Simulation summary

interstitial O atom in the vicinity of the a-Al2O3/a-SiO2 interface, 4.7 Å deep in the a-Al2O3 layer measured from interface 1, with bonds to 2 Al and 1 O when charged +1, and to 3 Al when charged -2 by r2SCAN (remark: one site in one model; a metastable level in HSE06; includes a wider rearrangement of the stack; not converged with the cell's size; the same calculation in HSE06 missed its lab check) -> transition level above valence band of amorphous Al2O3 (0/-1) 1.23 eV
interstitially incorporated C close to where the Al2O3 film meets the 4H-SiC(0001) substrate, C-face (000-1) 4H-SiC/a-Al2O3 interface 2, 0.6 Å on the Al2O3 side, bonded to 1 C + 1 O in the +2 state and to 1 Al + 1 C + 1 O in the -4 state by HSE06 (remark: one site in one model; one charge is only metastable; includes a wider rearrangement of the stack; this method missed its lab check) -> transition level above valence band of amorphous Al2O3 (+1/0) 0.80 eV, transition level below conduction band of amorphous Al2O3 (+1/0) 4.64 eV
O monovacancy close to the am-Al2O3/beta-Ga2O3(-201) heterointerface, site in the amorphous Al2O3 film, 3.1 Å off interface 1, CN = 3 (Al) by HSE06 (remark: one site in one model; one charge is only metastable; a lower structure may be missing; this method missed its lab check) -> transition level above valence band of amorphous Al2O3 (+2/0) 4.05 eV, transition level below conduction band of amorphous Al2O3 (+2/0) 1.38 eV
V_P near the interface of an Al2O3 layer on the In-terminated InP(001) surface, 7.9 Å into the InP from interface 2, the lower cation-terminated (001) face of InP against Al2O3, at a site bonded to 4 In by HSE06 (remark: one site in one model; this method missed its lab check) -> transition level above valence band of amorphous Al2O3 (+1/-1) 2.27 eV, transition level below conduction band of amorphous Al2O3 (+1/-1) 3.17 eV